Crystal & System & Functional & Reaction entropy at 298 K and 1 bar [J/(mol K)] & Zero-point contribution to the reaction enthalpy [kJ/mol] \\
\hline
gas-phase reaction PtF$_{6}$ + CH$_{3}$CH$_{2}$OH → Pt(CH$_{3}$CH$_{2}$O)F$_{5}$ + HF & - & ωB97X-D3(BJ) & -1.1 & -14.2 \\
AlF$_{3}$ + GeH$_{4}$ → AlHF$_{2}$ + GeH$_{3}$F (gas-phase ligand exchange) & - & ωB97X-D3(BJ) & 21.8 & -0.7 \\
gas-phase protolysis ScCp2Cl + N2H4 → Sc(NH2NH)CpCl + CpH & - & ωB97X-D3(BJ) & 15.9 & -6.5 \\
gas-phase abstraction Pt(CH3)2(cod) + Br → Pt(cyclo[CH2CH2CHCHCH2CHCHCH])(CH3)2 + HBr & cod: 1,5-cyclooctadiene & ωB97X-D3(BJ) & 39.5 & -21.1 \\